First-principles data

At the r²SCAN+rVV10 level, one Ne atom in MgAl2O4 in the amorphous state (at one cell's bottleneck, in a ring of 4 Al, 1 Mg and 5 O atoms, centred 1.38 Å from the nearest atom of the undisturbed glass, closest contact Ne to O 2.18 Å, at the transition state) (remark: a learned potential made the glass; bonds of the glass change) shows a Bader topological charge of Ne of -0.08 e, a Δr_max of the host atoms of 0.83 Å and a distortion energy of the glass matrix of 1.29 eV.
At the r²SCAN+rVV10 level, one Ne atom in HfAl2O5 in the amorphous state (energetically preferred site in one glass model, centered 2.37 Å from the nearest atom of the unperturbed network, closest approach Ne–O at 2.45 Å, guest at rest) (remark: a learned potential made the glass) shows a Bader topological charge of Ne of -0.06 e, a Δr_max of the host atoms of 0.15 Å and a distortion energy of the glass matrix of 0.08 eV.